Computed values

* indium gallium scandium antimonide In₄GaScSb₆ (No. 25): HSE06 calculated bandgap energy 0.8 eV